amorphous InGaZnO4 (a-InGaZnO4), Zn atom (bonded to 4 O; to 5 O without the defect; 1.80 Å from the defect) at an O vacancy (charge 0; the missing O was bonded to 1 In and 3 Zn; nearest metals In at 1.6 Å, Zn at 1.8 Å, Zn at 2.2 Å, Zn at 2.6 Å and In at 3.2 Å) | DFT-r2SCAN (remark: not checked against measurements; a learned potential made the glass; with the core hole its sign may differ) | initial-state ΔBE(Zn 1s) vs. the Zn mean in the defect-free film 0.50 eV | initial-state Zn 1s core-level binding energy shift relative to the same atom in the defect-free structure 0.95 eV
amorphous In-Zn oxide (In:Zn = 1:3), Zn atom (bonded to 5 O; to 4 O without the defect; 2.34 Å from the defect) at interstitial H (charge +1; as a hydroxyl; nearest metals Zn at 2.3 Å, In at 2.5 Å, Zn at 2.7 Å, Zn at 2.7 Å and Zn at 2.8 Å) | DFT-r2SCAN (remark: not checked against measurements; a learned potential made the glass; includes a lasting rearrangement of the glass; without the cell's charged background, about 0.2 eV higher per unit of positive charge; with the core hole its sign may differ) | initial-state ΔBE(Zn 1s) vs. the Zn mean in the defect-free film -0.27 eV | initial-state Zn 1s core-level binding energy shift relative to the same atom in the defect-free structure -0.02 eV
amorphous Ga-Zn oxide (Ga:Zn = 1:1), Zn atom (bonded to 4 O; 3.80 Å from the defect) at an O vacancy (charge 0; the missing O was bonded to 2 Ga and 2 Zn; nearest metals Zn at 1.7 Å, Ga at 1.8 Å, Ga at 1.8 Å, Zn at 2.6 Å and Zn at 3.1 Å) | DFT-r2SCAN (remark: not checked against measurements; a learned potential made the glass; with the core hole its sign may differ) | initial-state ΔBE(Zn 1s) vs. the Zn mean in the defect-free film -0.82 eV | initial-state Zn 1s core-level binding energy shift relative to the same atom in the defect-free structure -0.08 eV
amorphous In-Ga-Zn oxide (In:Ga:Zn = 1:1:4), Zn atom (bonded to 4 O; to 5 O without the defect; 2.37 Å from the defect) at an O vacancy holding one H (charge -1; as H on metal; the missing O was bonded to 1 In, 1 Ga and 2 Zn; nearest metals Zn at 1.6 Å, In at 1.6 Å, Zn at 2.1 Å, Zn at 2.4 Å and Ga at 2.9 Å) | DFT-r2SCAN (remark: not checked against measurements; a learned potential made the glass; it may ionize in a larger cell; metals trap two of the electrons, and in HSE06 such forms are almost never as stable as charge +1; without the cell's charged background, about 0.2 eV higher per unit of positive charge; with the core hole its sign may differ) | initial-state ΔBE(Zn 1s) vs. the Zn mean in the defect-free film 0.06 eV | initial-state Zn 1s core-level binding energy shift relative to the same atom in the defect-free structure 0.20 eV